Computed values

ωB97M-V//ωB97X-D3(BJ) run on gaseous Ir(C2Me2)(CO), name: (2-butyne)(carbonyl)iridium (remark: not checked against measurements) finished: adiabatic electron affinity = 1.55 eV
ωB97M-V//ωB97X-D3(BJ) run on gaseous Si(nBu)Cl3, name: butyltrichlorosilane finished: adiabatic electron affinity = 0.26 eV
CCSD(T)//ωB97X-D3(BJ) run on gaseous CH3I, name: iodomethane (remark: not checked against measurements) finished: adiabatic electron affinity (the anion is in loosely held pieces) = 0.73 eV, anion vertical detachment energy (the anion is in loosely held pieces) = 3.05 eV
B2GP-PLYP-D3(BJ)//ωB97X-D3(BJ) run on gaseous AsCl2, name: arsenic dichloride (remark: not checked against measurements; a ground state's spin is unsure) finished: adiabatic electron affinity = 1.70 eV, anion vertical detachment energy = 1.84 eV
r2SCAN-D4//ωB97X-D3(BJ) run on gaseous SiMe2Cl, name: chlorodimethylsilicon (remark: this method's mean absolute error is over its lab check's limit) finished: adiabatic electron affinity = 1.31 eV
PBE0-D3(BJ)//ωB97X-D3(BJ) run on gaseous Al(iBu)3, name: triisobutylaluminium (TIBA) (remark: not checked against measurements; the ion is at best metastable) finished: adiabatic electron affinity = 0.16 eV, anion vertical detachment energy = 0.93 eV
ωB97M-V//ωB97X-D3(BJ) run on gaseous InMe(AsH3), name: (arsine)(methyl)indium (remark: not checked against measurements; more diffuse functions might bind the anion more) finished: adiabatic electron affinity = 0.08 eV, anion vertical detachment energy = 0.19 eV
ωB97M-V//ωB97X-D3(BJ) run on gaseous FeCpEt, name: (cyclopentadienyl)(ethyl)iron (remark: not checked against measurements) finished: adiabatic electron affinity = 0.71 eV
B2GP-PLYP-D3(BJ)//ωB97X-D3(BJ) run on gaseous AlMe2(NEt2), name: (diethylamido)dimethylaluminium (remark: not checked against measurements; the ion is at best metastable) finished: adiabatic electron affinity = -0.27 eV, anion vertical detachment energy = 0.41 eV
B2GP-PLYP-D3(BJ)//ωB97X-D3(BJ) run on gaseous BH(NEt2), name: (diethylamido)hydridoboron (remark: not checked against measurements; the ion is at best metastable) finished: adiabatic electron affinity = -0.19 eV, anion vertical detachment energy = 0.08 eV
r2SCAN-D4//ωB97X-D3(BJ) run on gaseous Zr(MeCp)2(OMe), name: methoxobis(methylcyclopentadienyl)zirconium (remark: not checked against measurements; more diffuse functions might bind the anion more) finished: adiabatic electron affinity = 0.12 eV, anion vertical detachment energy = 0.18 eV
ωB97M-V//ωB97X-D3(BJ) run on gaseous TaCl3(acac), name: (acetylacetonato)trichlorotantalum (remark: not checked against measurements; spin-contaminated) finished: adiabatic electron affinity = 1.79 eV